{"compound": "Zn3PI3", "space_group": "Pm", "system": "-3.6% uniaxial strain along [100], other dimensions held", "method": "DFT (PBEsol)", "strain-induced change in total energy [meV per atom]": 8.097, "σ (uniaxial, tension positive) [GPa]": -2.588}
{"compound": "Ag2AsBa2Bi", "space_group": "P-6m2, hexagonal", "method": "r2SCAN meta-GGA", "theoretical density [g cm⁻³]": 6.970, "⟨dNN⟩ [Å]": 3.034, "lattice parameter a [Å]": 4.821, "lattice constant c [Å]": 9.165, "average Bi-site bond length (3 nearest neighbors) [Å]": 2.784}
{"compound": "At3Ba4BrH4", "space_group": "I4mm, tetragonal", "method": "TASK", "hole conductivity effective mass (directional harmonic mean) [m₀]": 0.746}
{"compound": "W2SiP", "space_group": "P4mm", "method": "DFT (PBEsol)", "remark": "without LO-TO splitting", "highest optical phonon frequency at Γ [1/cm]": 379}
{"compound": "MnIn", "space_group": "P6/mmm", "method": "SevenNet-0 (machine-learned potential)", "remark": "without LO-TO splitting", "highest optical phonon frequency at Γ [1/cm]": 242}
{"compound": "FPdSe2", "space_group": "C222_1, orthorhombic", "system": "+3% uniaxial strain along [100]", "method": "r2SCAN+rVV10", "density of states N(E) averaged over approximately EF ± 0.2 eV [states/eV per atom]": 0.483, "strain-induced change in total energy [meV per atom]": 1.991, "σ (uniaxial, tension positive) [GPa]": 1.165}
{"compound": "Ag2CaIn", "space_group": "Fm-3m, cubic", "method": "PET-MAD-S 1.6 (machine-learned potential)", "V/N [Å3/atom]": 21.5}
{"compound": "BaMn2Sb2", "space_group": "I4/mmm, tetragonal", "system": "+3% uniaxial strain along [100]", "method": "MACE-MPA-0 (machine-learned potential)", "remark": "not the ground state", "V/N [Å3/atom]": 26.5}